Calculated properties

cubic As1 Na3 Se3 in No. 198; DFT (PBEsol); formation energy: -0.78 eV atom⁻¹
β-trisilicon tetranitride, neutral missing Si atom (VSi), 28-atom simulation cell, N-rich chemical potentials; PBE+D3 (remark: doubtful: it includes the strain energy of another functional's geometry); formation enthalpy: 8.44 eV
hexagonal Ni4InSb (nickel indium antimonide) in No. 187, (11-20) face, t_film = 6.3 Å; PET-OMat-S (machine-learned potential); surface energy σ: 1.02 J/m^2
low cristobalite (silicon(IV) oxide); HSE06 hybrid DFT; calculated band-gap energy: 7.25 eV [measured: SiO2 (α-quartz, P3121): band gap = 8.9 eV]
hexagonal As1 F1 H4 in No. 186, Se replacing F (SeF), 1/6 substitution; r2SCAN meta-GGA (remark: doubtful: it includes the strain energy of another functional's geometry); ΔE_sub: 4.73 eV
monoclinic PtCu3 intermetallic in No. 12; DFT (PBEsol); minimum nearest-neighbour distance: 2.529 Å
hexagonal Ba2 Cl2 P1 Rb1 in No. 187; DFT (PBE); conduction-band effective mass: 0.37 m_0
Pt (platinum), (0 0 1) face, t_film = 11.8 Å; EAM (force field); surface energy σ: 1.65 J/m^2 [measured: Pt (Fm-3m): mean surface energy = 2.28 J/m² (at the melting point)]
monoclinic C5 Hf1 N3 Zr7 in No. 8; DFT (PBE); near-Fermi-level density of states (DOS, window half-width ≈ 0.4 eV): 0.232 states/eV per atom
A15 Ti3Ir, Hf replacing Ti (HfTi), x_Hf = 8.33%; DFT (PBEsol); a: 4.984 Å; ⟨d⟩ from the doped site to its 14 NNs: 2.922 Å; volumetric strain based on volume per atom: 1.965 %
SrZnPF in P4/nmm, (100) surface, 6.1 Å film; DFT (PBE); mean nearest-neighbor separation: 2.388 Å; geometric slab thickness excluding atomic radii: 4.338 Å; minimum nearest-neighbour distance: 2.312 Å
monoclinic Co1 Ge1 Pt1 Si1 in No. 4; revPBE (remark: doubtful: it includes the strain energy of another functional's geometry); formation energy: -0.27 eV atom⁻¹
trigonal HgZnS2 (mercury zinc sulfide) in No. 156, (11-20) face, t_film = 7.9 Å; DFT (PBEsol); calculated band-gap energy: 1.54 eV
YGaSc4N6 in P2/m, neutral Y-on-Sc antisite (site 1 of 2), 24-atom cell; DFT (PBE); average outward displacement of the defect's nearest neighbors: 0.065 Å; greatest distance moved by any host atom: 0.166 Å
orthorhombic S3 Sn2 Te1 in No. 44; PET-MAD-S 1.6 (machine-learned potential); average volume per atom: 26.2 Å³ per atom
InGa3S4 in P3m1; r2SCAN0; calculated widest DOS gap near the Fermi level E_F: 3.008 eV; calculated energy separation between the highest filled and lowest empty states: 3.008 eV